Calculated properties

Nb5WMo4 [P4/mmm], (101) surface, 12.5 Å film
functional: PET-OMAD-S (machine-learned potential)
surface formation energy: 3.17 J/m^2

KMg4Sb3 [P4/mmm, no. 123], substitutional Ag impurity at the Mg site (Ag(Mg)), 1 of 16 replaced
functional: DD-r2SCANH
theoretical maximum bandgap in the neighbourhood of the Fermi energy: 0.757 eV
largest local magnetic moment (spin contribution): 0.267 μB